vdW-DF-cx run on K4Pd2PoSe2S [Cm] finished: E_f = -0.83 eV/atom
DFT (r2SCAN) run on Zr2SiS2 [P4/nmm] finished: bulk modulus B = 103 GPa